| Compound | Space group | System | Theory | Remark | Formation energy [eV per atom] | lab value |
|---|---|---|---|---|---|---|
| SnPd₃SSe₄ | P3m1, trigonal | - | DFT-LDA | doubtful: it includes the strain energy of another functional's geometry | -0.33 | - |
| NiPtTi₂Si₂ | R3m, rhombohedral | - | DFT-LDA | - | -0.89 | - |
| MgRb₂Cl₂Br₂ | I4/mmm, tetragonal | - | optPBE-vdW | - | -2.11 | - |
| Ti2Fe2Co2AlGa | P-4m2 | - | DFT (PBEsol) | - | -0.58 | - |
| WHf₄C₂N₃ | I4mm, tetragonal | - | DFT (r2SCAN) | - | -1.40 | - |
| MnPt3 | P4/mmm | - | DFT (PBEsol) | not the ground state | -0.17 | - |
| Ti3Fe4Sn | P4/mmm | - | DFT (r2SCAN) | - | -0.08 | - |
| BeCaO2 | I-42d | - | TM | - | -2.75 | - |
| NaHSe | C2/m | - | N12 | doubtful: it includes the strain energy of another functional's geometry | -0.44 | NaHSe (II, R-3m): formation enthalpy -27.8 kcal/mol |
| GaTa₂Si | P6₃/mmc, hexagonal | - | rSCAN | doubtful: it includes the strain energy of another functional's geometry | -0.08 | - |
| Li2TeCl6 | P-31m | P-31m order with 33% unlike pairs | rev-vdW-DF2 | - | -0.97 | - |
| VCoGe | P63mc | - | PET-OMat-S (machine-learned potential) | - | -0.28 | - |